With r2SCAN, averaged at 300 K, we obtain for ilmenite-type MgSnO3 in R-3 a mean hole mass of 2.68 mₑ.